{"compound": "CaScCu2Sn2", "space_group": "No. 164", "method": "PBEsol", "minimum optical phonon frequency ω_min at the Γ point (imaginary modes negative) [cm^-1]": 67.34}
{"compound": "Mg2STe", "space_group": "No. 156", "method": "GAM", "minimum optical phonon frequency ω_min at the Γ point (imaginary modes negative) [cm^-1]": 34.40}
{"compound": "Ga2Se2Te", "space_group": "No. 160", "system": "on the lattice of Sb2Se2Te", "method": "r2SCAN+rVV10", "minimum optical phonon frequency ω_min at the Γ point (imaginary modes negative) [cm^-1]": -147.8}
{"compound": "MoCu3", "space_group": "No. 47", "method": "r2SCAN", "minimum optical phonon frequency ω_min at the Γ point (imaginary modes negative) [cm^-1]": 89.84}